Computed values

PBEsol run on Pu3Al [P4mm], biaxial ε∥ = +1.2%, (001) plane finished: density of states within about 0.4 eV of the Fermi energy = 2.518 states/eV per atom, maximum atom-resolved spin moment = 3.609 μB, energy relative to the unstrained structure = 2.000 meV per atom, direction-averaged in-plane stress σip (positive for tension) = 1.105 GPa
PBEsol run on Ru6Al5Sn [Cmmm], keeping the Ru6Al5Ge lattice finished: density of states within about 0.4 eV of the Fermi energy = 0.671 states/eV per atom
PBEsol run on Fe8P2Sb5As [Cm] (remark: doubtful) finished: density of states within about 0.4 eV of the Fermi energy = 0.811 states/eV per atom, spin polarization near the Fermi level = -14.99 %, maximum atom-resolved spin moment = 0.887 μB
r2SCAN run on TiVCr2N4 [Pm] (remark: doubtful) finished: density of states within about 0.4 eV of the Fermi energy = 0.514 states/eV per atom, ΔE vs. Pmmm order = 2.490 meV per atom
r2SCAN run on CdHgSe2 [P4/mmm] finished: density of states within about 0.4 eV of the Fermi energy = 0.267 states/eV per atom
BLYP run on FeSnPb [Ima2], AFM stacking of FM (001) layers finished: density of states within about 0.4 eV of the Fermi energy = 0.673 states/eV per atom, maximum atom-resolved spin moment = 2.172 μB
PBEsol run on Cu2Bi2SnO4SeS [Cmcm] finished: density of states within about 0.4 eV of the Fermi energy = 0.169 states/eV per atom
r²SCAN+D3(BJ) run on HfZrSe2Te2 [P-3m1] finished: density of states within about 0.4 eV of the Fermi energy = 0.167 states/eV per atom
r2SCAN run on NbMoWPt2Si6 [P1] (remark: doubtful: the average over energy may be far from the value at the Fermi level itself, and can even change the other way) finished: density of states within about 0.4 eV of the Fermi energy = 0.433 states/eV per atom
LDA run on Ga5AlN2As4 [Cm], under uniaxial strain of +1.5% in the [001] direction finished: density of states within about 0.4 eV of the Fermi energy = 0.037 states/eV per atom
PBEsol run on Cr2ZnGa [I4/mmm] (remark: doubtful) finished: density of states within about 0.4 eV of the Fermi energy = 0.761 states/eV per atom, polycrystalline shear modulus in the Voigt-Reuss-Hill approximation = 42.01 GPa, Hill Young's modulus EH = 110.8 GPa, highest Gamma-point phonon wavenumber of the calculated cell = 302.7 cm⁻¹, maximum atom-resolved spin moment = 1.312 μB, Poisson's ratio (Voigt–Reuss–Hill average) = 0.319
r2SCAN run on CoSeS [Pmn2_1], AFM stacking of FM (110) layers finished: density of states within about 0.4 eV of the Fermi energy = 0.517 states/eV per atom, maximum atom-resolved spin moment = 0.862 μB